r2SCAN meta-GGA gives the praseodymium rhenium nitride Pr3Re2N6 in I4/mmm a shear modulus of 103 GPa and a Young's modulus of 266 GPa.

r2SCAN+U gives cobalt orthotellurate in C2/c a lead of the best altermagnetic order over the best other of -2.1 meV per magnetic atom.